First-principles data

compound; symmetry; case; functional; remark; result
AlScGe2O7; C2; -; SevenNet-l3i5 (machine-learned potential); without LO-TO splitting; highest phonon wavenumber at q = 0 (without LO–TO splitting) 883 cm-1
SrZn2SnGe; I4mm; lattice parameters set to SrZn2GaGe values; DFT-PBEsol; -; "density of states within about 0.2 eV of the Fermi energy 0.332 states/eV per atom; orientationally averaged unscreened plasma frequency 4.273 eV; ω_p (basal plane) 4.466 eV; c-axis Drude plasma frequency 3.858 eV; ρ_0λ averaged over transport directions 19.81 10⁻¹⁶ Ω m²; basal-plane ρλ 19.61 10⁻¹⁶ Ω m²"
hexagonal V2N; -; -; PET-OMat-S (machine-learned potential); -; volume 10.6 Å^3/atom
TiNbAl; P6_3/mmc; -; HSEsol; -; calculated bandgap energy 0.00 eV
WRh2Cu; Pmmm; -; DFT-PBEsol; -; volume 13.5 Å^3/atom
BeHgZnS3; Imm2; -; DFT-r2SCAN; without LO-TO splitting; highest phonon wavenumber at q = 0 (without LO–TO splitting) 540 cm-1
ScHfSnN; P-6m2; -; DFT-r2SCAN; -; density of states within about 0.2 eV of the Fermi energy 0.333 states/eV per atom
Cr2Ru5Ir; I4/mmm; -; TASK; "not the ground state; doubtful"; calculated bandgap energy 0.00 eV